Calculated properties

## Al2GaIn3Sb6 (space group P2), neutral indium vacancy (site 1 of 2), 24-atom cell, from the pure elements
r2SCAN meta-GGA results
defect formation energy: 2.8 eV